FeTaSe₄, nanosheet; vdW-DF; workfunction: 4.86 eV
HfZrSb₂ICl, nanosheet; HSE03 (remark: doubtful); workfunction: 4.69 eV
PTeAsSe₂, nanosheet, +6% in-plane uniaxial strain perpendicular to the shortest lattice vector, other dimensions fixed; PBE (remark: doubtful); workfunction: 4.67 eV
Mo₂SeTe₃, nanosheet, +1.5% in-plane biaxial strain; LDA (remark: doubtful); workfunction: 4.70 eV
WMoTe2S2, sheet; PBE; workfunction: 4.82 eV
ZrSiCSn, nanosheet; RPBE (remark: doubtful); workfunction: 4.20 eV
TaRe₂S₅Se, nanosheet, uniaxially strained in-plane by +1.2%, normal to a shortest lattice vector; PBE (remark: doubtful); workfunction: 4.63 eV
TiSSe, sheet; r²SCAN (remark: doubtful); workfunction: 5.48 eV
TaMoSeTe₃, nanosheet; r²SCAN (remark: doubtful); workfunction: 5.06 eV
ZrSn2Te6, sheet; HSE06 (remark: doubtful: this k-mesh is coarse for a metal); workfunction: 5.10 eV
V₃Se₄, nanosheet; PBEsol; workfunction: 4.99 eV
Zr₂VSe₆, nanosheet; LDA; workfunction: 5.60 eV
HfZrSn₂Te₈, nanosheet, -0.75% in-plane biaxial strain; LDA; workfunction: 5.29 eV
PbTiS3, sheet; rev-vdW-DF2 (remark: doubtful); workfunction: 6.60 eV
TiVS₄, nanosheet; HSEsol (remark: doubtful: this k-mesh is coarse for a metal); workfunction: 6.00 eV
niobium disulfide (NbS₂), nanosheet; PBE; workfunction: 6.06 eV